DFT results

r²SCAN run on AsGa (No. 216), Zn on Ga's site at the As core of the perfect 60° dislocation, Burgers vector 1/2⟨110⟩, line along ⟨110⟩, glide plane (111), core structure: glide set, with a 5/7 ring and a single period, one defect per 16.0 Å of line finished: shortest bond length of Zn at the dislocation core in the -1 charge state = 2.46 Å, Löwdin Q(Zn), core site, charge state -1 = 1.22 e, distance r from the core center, most stable site, charge state -1 = 3.8 Å, excess Voronoi volume of its most stable site in the clean dislocation core, for charge state -1 = 10.9 %